First-principles data

According to rev-vdW-DF2, cyclo[SiSiSi]* on Rh(211) (remark: an adsorbate's atoms are at most weakly bonded to each other; some starts fell apart, so it may be short-lived) has a d_min(Si–Rh), adsorbate Si to surface Rh of 2.31 angstrom and a largest Si-Si bond length inside the adsorbate of 2.72 angstrom.